Simulation summary

With r2SCAN+rVV10, we obtain for a Zn_Ge center in cubic Fe13Ge3 (space group No. 221) (1 out of 6) an average DOS within approximately ±0.4 eV of the Fermi level of 0.610 states/eV per atom, a spin polarization near E_F of -42.74 %, a net spin magnetization integrated over the cell of 66.54 μ_B and a largest atomic spin magnetic moment of 2.843 μ_B.
Calculations on Si substituting for Cu in Cu2SnTe3 (space group Cm) (1 in 10) with PBEsol yield a substitution energy E_sub of 1.7 eV.
Calculations on a neutral V_Ti center (site 2 of 2) in tetragonal AgAl5Ti4 (space group No. 123) (40-atom host supercell) with HISS yield an average DOS within approximately ±0.4 eV of the Fermi level of 0.376 states/eV per atom.
Calculations on hexagonal Ge2IrLa3Sn3 (space group No. 189) with BLYP yield an average DOS within approximately ±0.2 eV of the Fermi level of 0.581 states/eV per atom.